formula, symmetry, system, theory, quadrupole coupling eQVzz/h of ¹⁴N [MHz], net spin on the atom (in its Voronoi cell) [electrons]
beta-Si3N4, P63/m, "C on N's site, charge 0, spin 1/2, on the N site with 3 Si at a mean 1.73 Å, about C3h symmetry, nucleus: N with 3 Si at 1.74 Å, 2.84 Å from the atom with the most spin, mean of 2 alike", r2SCAN on HSE06 geometries, -1.92, 0.066